First-principles data

Mg<sub>4</sub>Zn<sub>4</sub>Te<sub>5</sub>Se<sub>3</sub> in Pm
functional: GGA-PBEsol
remark: doubtful: it includes the strain energy of another functional's geometry
energy relative to the composition-weighted average of MgZnSe<sub>2</sub> and MgZnTe<sub>2</sub> in their P3m1 forms: 31.08 meV/atom